formula & space group & system & observed & method & remark & result \\
\hline
CdSrCl$_4$ & I4$_1$/a, No. 88 & - & - & Boltzmann equation in r2SCAN & - & wave-like tunneling fraction of the lattice thermal conductivity at 300 K calculated with r2SCAN 30.1 %; anisotropy factor κ$_{lat}$(max)/κ$_{lat}$(min) at T = 300 K from the BTE with the r2SCAN meta-GGA 1.15; minimum over directions of the lattice thermal conductivity κ$_l$ at 300 K from r2SCAN Boltzmann transport 0.69 W/m-K; mean relative phonon linewidth at 300 K (r2SCAN) 6.8 %; BTE-calculated mean phonon thermal conductivity κ$_{ph}$ at 300 K using the r²SCAN functional 0.76 W/m-K \\
HfZr4N5 & I4/m & - & - & isotropic Eliashberg theory in r2SCAN & - & r2SCAN-based critical temperature within the isotropic Migdal–Eliashberg formalism 13.0 K \\
Ga$_2$SrAs$_2$ & P2/m, No. 10 & temperature: 300, bands: hse06, carriers: electrons, doping: 18 & - & strained cells' levels (r2SCAN, without spin-orbit coupling) & - & electron deformation potential 3.7 eV \\
Co$_3$Y & Cmcm, No. 63 & - & - & G0W0 from PBEsol & - & G0W0/PBEsol hot-electron lifetime at 2 eV 4.1 fs; inelastic mean free path λ for electrons at 2 eV from one-shot GW with a PBEsol starting point 0.7 nm; inelastic mean free path λ for electrons at 5 eV from one-shot GW with a PBEsol starting point 0.4 nm; τ$_h$ at 2 eV (G₀W₀, PBEsol starting point) 2.2 fs; hole inelastic mean free path at 2 eV (G0W0 on top of PBEsol) 0.2 nm; ratio of majority-spin to minority-spin electron inelastic mean free paths at 2 eV (G0W0 on PBEsol) 2.9 \\
CrHoO$_4$Br & P$\bar{1}$, No. 2 & temperature: 300 & - & r2SCAN+U & - & phonon thermal conductivity κ$_{ph}$ in the direction where it is highest, from the Boltzmann equation with r2SCAN+U at 300 K 2.50 W/m-K; κ$_l$,avg (300 K, isotopically pure, BTE, r²SCAN+U) 2.20 W/m-K; four-phonon scattering fraction for heat-carrying modes at 300 K from the Boltzmann transport equation with r2SCAN+U 12.8 %; phonon mean free path at 50% cumulative lattice thermal conductivity at 300 K (BTE, r2SCAN+U) 18.5 nm; lattice thermal conductivity along the a axis at 300 K from the Boltzmann transport equation with r2SCAN+U 1.94 W/m-K; lattice thermal conductivity along the b axis at 300 K (BTE, r2SCAN+U) 2.50 W/m-K \\
Al$_5$Sr$_2$Li$_5$ & P$\bar{6}$m2, No. 187 & - & - & r2SCAN+rVV10 & - & mass per unit volume 2.19 g/cm³; signed distance to the hull of all other phases (positive above) 3 meV/atom; E$_{coh}$ per atom 2.77 eV atom⁻¹; total DOS at the Fermi energy 0.29 per eV per atom \\
NaP (sodium monophosphide) & P2$_1$2$_1$2$_1$, No. 19 & - & - & hybrid DFT (HSE06) & - & theoretical band gap 1.6 eV \\
alpha-Al2O3 & R-3c & - & density = 3.99 g/cm³ (hexagonal-rhombohedral, ceramic), cohesive energy = 731 kcal/mol (corundum) & r2SCAN+rVV10 & - & mass per unit volume 4.00 g/cm³; signed distance to the hull of all other phases (positive above) -320 meV/atom; E$_{coh}$ per atom 6.58 eV atom⁻¹ \\
α-Pd$_3$Nb & - & - & - & DFT (r2SCAN) & - & absolute ratio of negative- to positive-Grüneisen mode contributions to thermal expansion at 300 K, calculated with r²SCAN 0.00 %; r2SCAN full-QHA average linear CTE at 300 K 10.5 10⁻⁶/K; thermal stress coefficient on Si (CTE from r2SCAN) 2.46 MPa/K \\
Cu$_2$Ti$_3$O(100) slab & P4$_1$32, No. 213 & - & - & r2SCAN+rVV10 & - & vacuum work function 3.9 eV \\
Pr3TiSb5 & P63/mcm & - & - & hybrid DFT (HSE06) & 4f levels left out & theoretical band gap 0.0 eV \\
SnPdSc & P$\bar{6}$2c, No. 190 & - & - & the Boltzmann equation for a metal (r2SCAN, scaled by Ziman's formula, with PBEsol's spin-orbit correction) & - & phonon contribution to the resistivity at 77 K from Ziman's formula with the r2SCAN functional and any spin-orbit coupling (SOC) correction 24.83 micro-ohm cm \\
GeO2 & Pa-3 & wavelength: 248, thickness: 2000, diameter: 50, bias: 3, gap: HSE06, bands: semilocal, electron mobility: 190 & - & AMSET (on r2SCAN's bands) & with an input set by hand & hole mobility in the photodiode 10.8 cm² V⁻¹ s⁻¹ \\
C15b Cu$_5$Zr & - & wavelength: 633, thickness: 10 & - & DFT-PBEsol & - & average C$_{abs}$/V of a small sphere in water (λ = 400–700 nm) 16.0 μm² per μm³; average C$_{abs}$/V of a small sphere in water (λ = 700–1350 nm) 4.1 μm² per μm³; ⟨ε$_2$^inter⟩ (λ = 800–2500 nm) 49.7 \\
V$_4$CN & C2/m, No. 12 & - & - & DFT (r2SCAN) & - & heat of formation -0.8 eV atom⁻¹ \\
Al$_2$IrSi$_2$ & C2/m, No. 12 & - & - & DFT-PBEsol & - & dω/dP of the highest-frequency Γ-point mode 5.29 cm⁻¹ per GPa; mode Grüneisen parameter of the highest-frequency zone-center phonon 1.76; pressure coefficient of the highest-frequency Raman mode 5.29 cm⁻¹ per GPa; min. mode Gruneisen parameter at Γ (wavenumbers over 50 cm⁻¹) 0.05; bulk modulus under hydrostatic pressure 144 GPa; maximum phonon frequency ω$_{max}$ at the Gamma point (no NAC) 434 cm-1 \\
CuHgInTe3 & Cc & - & - & HSE06+D3 & - & theoretical smallest valence-to-conduction band separation at the same k-point 0.74 eV; theoretical band gap with SOC 0.52 eV; mass per unit volume 6.95 g/cm³; signed distance to the hull of all other phases (positive above) 5 meV/atom \\
InNbO4 & P2/c & - & - & DFT (r2SCAN) & - & lattice thermal conductivity along the most conductive direction at 300 K (BTE, r2SCAN) 12.36 W/m-K \\
Pd$_3$BaSb$_2$ & C2/m, No. 12 & - & - & r2SCAN+rVV10 & - & bulk modulus 74 GPa \\
SnCs$_2$Se$_3$ & C2/m, No. 12 & - & - & r2SCAN+rVV10 & - & mass per unit volume 4.38 g/cm³; signed distance to the hull of all other phases (positive above) -29 meV/atom; E$_{coh}$ per atom 3.30 eV atom⁻¹ \\
Au$_3$Ag$_2$Mg(151) slab & Cmmm, No. 65 & - & - & DFT (r2SCAN) & - & vacuum work function 4.4 eV \\
MoWB(110) slab & Fmmm, No. 69 & - & - & DFT (r2SCAN) & - & surface energy per unit area 3.4 J m-2 \\
Al$_2$InN$_3$ & P6$_3$mc, No. 186 & - & - & r2SCAN with the gap of HSE06, with independent particles & - & extinction coefficient k of the film at 193 nm 0.71; 193 nm refractive index (RI) of the film 2.56 \\
Sc$_5$GeS$_4$ & I4/m, No. 87 & - & - & DFT (r2SCAN) & - & root-mean-square band velocity at E$_F$ 6.05 10⁵ m/s; a-axis plasma frequency 4.48 eV; ω$_p$ (E ∥ b) 4.48 eV; ω$_p$,c 5.14 eV \\